Simulation summary

α-GeSe (No. 62), Ge-site Fe (Fe(Ge)), 1-in-16 replacement / LDA / total magnetic moment per cell: 4 μB / largest on-site spin moment: 3.249 μB
tetragonal Cr2B, (1 0 1)-oriented surface, t_film = 6.5 Å / HSE06 (remark: doubtful: it includes the strain energy of another functional's geometry) / surface formation energy: 3.71 J m⁻²
CaPd3Au2 (No. 166), (0001)-oriented surface, t_film = 21.0 Å / AM05 / calculated bandgap: 0.00 eV
ordered PtSSe0.5Te0.5 (No. 8), neutral Se-on-Te antisite (Se(Te)) (site 2 of 2), supercell of 36 atoms / r²SCAN+rVV10 / average outward movement of the atoms coordinating the defect site: -0.015 Å / maximum host-atom displacement: 0.055 Å
CuMn5S8 (I-4m2), Al substituting for Mn (4-fold site), 1 in 10 / HSE06 (remark: doubtful: it includes the strain energy of another functional's geometry) / substitution energy: -0.72 eV
D03 Fe3Ga (No. 225), Ga-site Al (Al(Ga)), 1-in-8 replacement / r²SCAN+rVV10 / substitution energy: -0.31 eV
IrPt2Sn4 (No. 166) / r2SCAN / cell volume per atom: 21.0 Å³/atom
MgAg2TeSe4 (No. 74) / PBEsol / bulk elastic modulus: 72 GPa
ordered Ga0.75Al0.25Se0.5S0.5 (No. 156), neutral Ga-on-Al antisite (Ga(Al)), 32 atoms per supercell, pure elements as reference / r²SCAN+D4 (remark: doubtful: it includes the strain energy of another functional's geometry) / formation energy E_f: 0.47 eV
Rb6Tl3AsP2 (No. 5) / r2SCAN / harmonic mean of the directional hole effective masses: 0.788 m_e / G_Hill: 7.10 GPa / VRH-averaged elastic modulus E: 18.61 GPa / mixing energy relative to Rb2TlAs and Rb2TlP in the Amm2 structure: 0.181 meV/atom / VRH Poisson's ratio: 0.311 / speed of sound (longitudinal, polycrystalline): 2.396 km s⁻¹
YSc2Al (No. 123), neutral Sc-on-Al antisite (Sc(Al)), supercell of 32 atoms / LDA+SOC / mean density of states in a window of roughly ±0.4 eV centred on E_F: 1.221 states/eV per atom
KIrSe2 (R-3m), (11-20) surface, 9.7 Å film / HSE06 / calculated bandgap: 1.01 eV